With MACE-MPA-0 (machine-learned potential), we obtain for ScNbAl4 (space group F-43m) (remark: without LO-TO splitting) an ω_max(Γ) of 481 cm⁻¹. With Stillinger-Weber (force field), we obtain for orthorhombic Hg3ZnSe2Te2 (space group #35) (remark: without LO-TO splitting) an ω_max(Γ) of 286 cm⁻¹. With r²SCAN, we obtain for Sn2O3 (space group P21/c) (-2.25% biaxial strain in the (001) plane) (remark: without LO-TO splitting) an ω_max(Γ) of 660 cm⁻¹. Calculations on Y2RuNi (space group P4/mmm) with GGA-PBEsol (remark: without LO-TO splitting) yield an ω_max(Γ) of 223 cm⁻¹.